{"formula": "the reaction SiCl* → Cl* + Si* on Si-terminated HfSi(210) (axes b < c < a)", "xc": "RPBE//rev-vdW-DF2", "remark": "not checked against measurements", "surface reaction energy ΔE, each adsorbate in its own cell [eV]": -0.55}
{"formula": "CH₂CHCH₂* → CH₂CHCH* + H* on Mo(110)", "xc": "r²SCAN+rVV10//rev-vdW-DF2", "remark": "not checked against measurements", "surface reaction energy ΔE, each adsorbate in its own cell [eV]": -0.41}
{"formula": "hydrogenated a-SiCN containing 39 atom % H (Si₃₆N₂₂C₂₈H₅₄ supercell)", "case": "reaction Si-N + HBr → Si-Br + H-N of one molecule with one Si-N bond, single representative site, bond length 1.76 Å, nearest neighbors 1 H, 1 N and 2 C for the attacked Si and 3 Si for the leaving N, Si–N–Si angles of 106° and 117° with the breaking bond", "xc": "PBE0-D3(BJ) on r²SCAN+rVV10 geometries", "remark": "the same calculation in r2SCAN+rVV10 missed its lab check on reaction energies; the glass is a bond-switching model", "ΔrE relative to the infinitely separated molecule and glass, negative if exoergic [eV]": -1.06}
{"formula": "a-HfO₂ with a surface OH coverage of 6.7 per nm²", "case": "reaction O-H* + HfCp2Me2 → O-Hf(C5H5)2Me* + CH4 (HfCp2Me2 = bis(cyclopentadienyl)dimethylhafnium) at a full inhibitor layer of acetylacetone (enol) (bound by Hacac + OH* → C5H7O2* + H2O; 3.3 per nm²), A = 1.19 nm² per cell", "xc": "ωB97M-V//r²SCAN+rVV10", "remark": "not checked against measurements; a surface atom is drawn up, over an unknown barrier; one patch of a glass that a learned potential made", "overall reaction energy, separated reactants to separated products [eV]": -0.15}
{"formula": "reaction Ru(cymene)(tmm)* → Ru(CH2C(CH)CH2)(cymene)* + H* on Ru(0001)", "case": "cymene: p-cymene, tmm: trimethylenemethane", "xc": "optB88-vdW//rev-vdW-DF2", "remark": "this method puts whole depositions too far uphill", "surface reaction energy ΔE, each adsorbate in its own cell [eV]": -2.87}
{"formula": "Al(N(CH₃)₂)Cl* → AlCl* + N(CH₃)₂* on the Al-terminated Al₃Ti(110) surface", "xc": "r²SCAN+rVV10//rev-vdW-DF2", "remark": "this method puts whole depositions too far uphill", "surface reaction energy ΔE, each adsorbate in its own cell [eV]": 0.47}
{"formula": "GaN(0001) under +1.5% lateral strain with an adlayer of hydrogen outside the reaction site", "case": "reaction CH3* + H* → CH4(g) (recombinative desorption) at two neighbouring top atoms (Ga-CH3 and Ga-H), H-covered to 0.75 monolayer, 1.08 nm² periodic surface cell", "xc": "RPBE//r²SCAN+rVV10", "remark": "not checked against measurements", "reaction energy ΔEr to the isolated products [eV]": 1.43, "surface reaction energy excluding product desorption [eV]": 1.58, "desorption energy of the gas-phase product [eV]": -0.16}
{"formula": "the reaction Al(N(CH3)2)2(Me-amd)* → Al(N(CH3)2)2* + Me-amd* on Al-terminated θ-CuAl2(001)", "case": "Me-amd: N,N'-dimethylacetamidinate", "xc": "RPBE//rev-vdW-DF2", "remark": "this method puts whole depositions too far uphill", "surface reaction energy ΔE, each adsorbate in its own cell [eV]": -1.03}
{"formula": "hydroxylated monoclinic ZrO2(-111), with 4.5 bridging OH per nm²", "case": "reaction [C6H5N]H* + MoO2Cl2 → [C6H5N]MoO2Cl* + HCl at a full inhibitor layer of aniline (bound by aniline + OH* → C6H6N* + H2O; 2.3 per nm²), less one molecule per cell,, 1.33 nm² cell", "xc": "rev-vdW-DF2//r²SCAN+rVV10", "remark": "not checked against measurements", "overall reaction energy, separated reactants to separated products [eV]": -1.47}
{"formula": "the reaction ScCp2Cl* + AlCl3* → ScCp2* + AlCl4* on Al/Sc-terminated Al3Sc(111)", "xc": "r²SCAN+rVV10//rev-vdW-DF2", "remark": "this method puts whole depositions too far uphill", "surface reaction energy ΔE, each adsorbate in its own cell [eV]": 0.66}
{"formula": "TiN(100) (clean surface)", "case": "reaction [C4H7O]* + RuCp2 → C5H5* + [C4H7O]Ru(C5H5)* (RuCp2 = bis(cyclopentadienyl)ruthenium) at a full inhibitor layer of butanal (bound by butanal → C4H7O* + ½ H2; 5.6 per nm²), less one molecule per cell,, A = 1.78 nm² per cell", "xc": "optB88-vdW//r²SCAN+rVV10", "remark": "not checked against measurements", "ΔE, separated reactants → adsorbed products [eV]": 1.40}
{"formula": "the reaction CHCHCHCO* → CHCHCHC* + O* on Cu(111)", "xc": "rev-vdW-DF2", "remark": "not checked against measurements", "surface reaction energy ΔE, each adsorbate in its own cell [eV]": 0.66}
{"formula": "Al₂O₃ in the amorphous state", "case": "reaction Al-O + CH3OH → Al-OCH3 + H-O of one molecule with one Al-O bond, 3 typical bonds, averaged", "xc": "PBE0-D3(BJ) on r²SCAN+rVV10 geometries", "remark": "the same calculation in r2SCAN+rVV10 missed its lab check on reaction energies; a learned potential made the glass; the search is unsure in glasses with a metal; many such bonds gave no path; at some sites the attacked bond doesn't fully break; at some sites it includes a lasting rearrangement of the glass", "ΔrE relative to the infinitely separated molecule and glass, negative if exoergic [eV]": 3.09}
{"formula": "dissociation of adsorbed SiHOC(CH₃)(CHC(CH₃)(O)) into adsorbed SiOC(CH₃)(CHC(CH₃)(O)) and an adsorbed H atom on the Si-terminated (111) surface of NiSi₂", "xc": "r²SCAN+rVV10//rev-vdW-DF2", "remark": "not checked against measurements", "surface reaction energy ΔE, each adsorbate in its own cell [eV]": 0.19}
{"formula": "formation of Mo(HCl)(NH)* from Mo(NH₂)Cl* on the Mo/N-terminated (001) surface of β-Mo₂N", "xc": "optB88-vdW//rev-vdW-DF2", "remark": "this method puts whole depositions too far uphill; the program warned about an electronic state", "surface reaction energy ΔE, each adsorbate in its own cell [eV]": 2.67}
{"formula": "β-Si3N4(0001) with 6.0 NH2 and 6.0 NH per nm²", "case": "reaction N-H* + B2H6 → N-B2H5* + H2 (first ligand exchange), 1.50 nm² cell", "xc": "rev-vdW-DF2//r²SCAN+rVV10", "remark": "not checked against measurements; other bonds change too", "reaction energy ΔE, separated reactants → separated products [eV]": -0.76, "reaction energy to the adsorbed product state, referenced to the separated reactants, before desorption [eV]": -0.82, "desorption energy of the gas-phase product [eV]": 0.06}
{"formula": "strained Si(001)-2x1:Cl (−3.0% in-plane, negative for compression)", "case": "reaction C (second layer) + Si (top layer) → C (top layer) + Si (second layer) (direct exchange between the top two layers; the two bonded atoms swap places directly, with no adatom or vacancy to help), A = 2.22 nm² per surface cell", "xc": "r²SCAN+rVV10", "remark": "not checked against measurements", "energy change of the reaction [eV]": 1.53}
{"formula": "CCH₂CHC* → CCHCHC* + H* on Ir(111)", "xc": "r²SCAN+rVV10//rev-vdW-DF2", "remark": "not checked against measurements", "surface reaction energy ΔE, each adsorbate in its own cell [eV]": -0.23}
{"formula": "α-cristobalite SiO₂(101) terminated by 4.9 non-geminal single silanol groups per nm²", "case": "reaction O-Sn(NMe2)3* + OH → O-Sn(NMe2)2(OH)* + NMe2 (ligand's substitution by a radical; following O-H* + Sn(NMe2)4 → O-Sn(NMe2)3* + HNMe2; the grafted Sn is bonded to one O of the surface), A = 1.63 nm² per surface cell", "xc": "RPBE//r²SCAN+rVV10", "remark": "not checked against measurements", "reaction energy ΔE, separated reactants → separated products [eV]": -1.69, "E(separated products, best site found) − E(separated reactants) [eV]": -1.75, "reaction energy to the adsorbed product state, referenced to the separated reactants, before desorption [eV]": -1.81, "desorption energy of the gas-phase product [eV]": 0.12}
{"formula": "Si₀.₅Ge₀.₅(100) (2×1) reconstruction with one H on each atom of the dimers", "case": "etch step H(g) → H (on the site's own Si), with the surface's Ge-Si parted (the first reaction of H• near the Si-Ge dimer bond of (*Ge)(*GeH)(*Si)SiH), 1.22 nm² cell, Si site starting with bonds of 1.49 Å to H, 2.36 Å to another Si, and 2.40 and 2.45 Å to Ge", "xc": "HSE06-D3(BJ)//r²SCAN+rVV10", "remark": "not checked against measurements; one random arrangement of the alloy", "reaction energy from the separated reactants to the product [eV]": -1.02}
{"formula": "Si(100)-(2×1), with one NH2 and one H on each dimer, and every NH2 on the same side of the row", "case": "reaction Si-H* + aniline → Si-NHPh* + H2, 1.18 nm² cell", "xc": "HSE06-D3(BJ)//r²SCAN+rVV10", "remark": "not checked against measurements", "ΔE, separated reactants → adsorbed products [eV]": -0.59, "overall reaction energy, separated reactants to separated products [eV]": -0.53, "E_des of the gaseous product [eV]": 0.06}
{"formula": "the reaction Al(CH3CH(CH2)CH3)(CH2CHCH2)* → Al(CH2CHCH2)* + CH3CH(CH2)CH3* on Al/Rh-terminated RhAl(110)", "xc": "rev-vdW-DF2", "remark": "this method puts whole depositions too far uphill", "surface reaction energy ΔE, each adsorbate in its own cell [eV]": 0.47}
{"formula": "AlF₂* → AlF* + F* on Rh(211)", "xc": "rev-vdW-DF2", "remark": "this method puts whole depositions too far uphill", "surface reaction energy ΔE, each adsorbate in its own cell [eV]": 0.30}
{"formula": "reaction CH3CH* → CH2CH* + H* on Si-terminated ZrSi2(021) (axes c < a < b)", "xc": "optB88-vdW//rev-vdW-DF2", "remark": "not checked against measurements", "surface reaction energy ΔE, each adsorbate in its own cell [eV]": -0.36}